First-principles data

We ran HSE06 ΔSCF on r2SCAN+rVV10 geometries on a C atom (in C4H11GaN2; bonded to 3 H and N; one of 3 alike) of the adsorbed product of the step O-Ga(NMe2)2* + H → O-Ga(NMe2)(NMeCH2)* + H2 (earlier: Ga(NMe2)3 monomer binds at O-H and loses NMe2 as HNMe2) on α-cristobalite SiO2(101) surface with 4.9 single silanol groups per nm² (coverage = 0.61/nm2) (remark: not checked against measurements; the product may have lower forms) and found that its core-level C 1s binding-energy shift (relative to C bonded to 3 H and N in gaseous Ga(NMe2)3) is 0.44 eV.